First-principles data

DFT (r2SCAN) run on AgAlSe2O8 [No. 12] finished: mean electron effective mass = 0.46 electron masses
r2SCAN+D3(BJ)-ATM run on ordered Zr0.5Ti0.5Se1.5S1.5 [No. 6] (remark: doubtful) finished: mean electron effective mass = 0.86 electron masses
DFT (LDA) run on TiSi3C4 [No. 156] finished: mean electron effective mass = 0.99 electron masses
AK13 run on K2Na2SSe [P4mm] finished: mean electron effective mass = 0.50 electron masses
DFT-PBEsol run on Ba2HfS2Se2 [No. 139] (remark: doubtful) finished: mean electron effective mass = 0.24 electron masses
hybrid DFT (HSE06) run on CaSiSeO6 [No. 149] finished: mean electron effective mass = 0.64 electron masses
DFT (LDA) run on ordered K0.5Na0.5AgTe [No. 164] (remark: doubtful: the gap is so narrow that the bands may be inverted) finished: mean electron effective mass = 0.04 electron masses
PBEsol+D3(BJ) run on KGaGeSeS3 [No. 1] finished: mean electron effective mass = 0.75 electron masses
LDA (VWN) run on AgLi2LaP2 [No. 164] finished: mean electron effective mass = 0.13 electron masses
vdW-DF2 run on Ge2BiInTe5 [No. 8] (remark: doubtful) finished: mean electron effective mass = 0.16 electron masses
LAK run on ordered GeSe0.5Te0.5 [No. 160] (remark: doubtful: the gap is so narrow that the bands may be inverted) finished: mean electron effective mass = 0.23 electron masses
hybrid DFT (HSE06) run on CdAg2ZrS4 [No. 82] finished: mean electron effective mass = 0.64 electron masses
DFT (LDA) run on B6P [No. 166], at 5 GPa finished: mean electron effective mass = 0.38 electron masses
HISS run on Ni2VPO7 [Cm] (remark: doubtful) finished: mean electron effective mass = 2.96 electron masses
r2SCAN+D3(BJ)-ATM run on YNbO4 [No. 13] finished: mean electron effective mass = 1.98 electron masses
HISS run on MgCu2GeTe2Se2 [No. 42] (remark: doubtful) finished: mean electron effective mass = 0.34 electron masses
hybrid DFT (HSE06) run on SrGeF6 [R-3] finished: mean electron effective mass = 0.61 electron masses
DFT (r2SCAN) run on ordered Na0.5Li1.5BeTe2 [No. 8] finished: mean electron effective mass = 0.68 electron masses
DFT (r2SCAN) run on Na2CdGeS4 [No. 121] finished: mean electron effective mass = 0.52 electron masses
vdW-DF3-opt1 run on Li7O2I3 [No. 139] finished: mean electron effective mass = 0.86 electron masses
DFT-PBEsol run on AlBP2 [P-4m2] finished: mean electron effective mass = 0.43 electron masses
HISS run on ordered AgI0.25Cl0.25Br0.5 [No. 82] finished: mean electron effective mass = 0.29 electron masses
r2SCAN+D4+SOC run on Mg3BiClI2 [No. 6] finished: mean electron effective mass = 0.24 electron masses
TM run on Ra4AsP3H4 [No. 160] finished: mean electron effective mass = 0.49 electron masses